{"compound": "amorphous InGaZnO4 of low density (5.24 g/cm³)", "system": "Zn atom (bonded to 4 O; 2.14 Å from the defect) at an O vacancy (charge 0; the missing O was bonded to 2 In and 2 Zn; nearest metals In at 1.7 Å, Zn at 1.9 Å, In at 2.1 Å, Zn at 2.1 Å and Ga at 3.4 Å)", "method": "LAK on r2SCAN geometries", "remark": "such values missed their lab check; a learned potential made the glass", "⁶⁷Zn quadrupole coupling constant (C_Q) [MHz]": 35.0}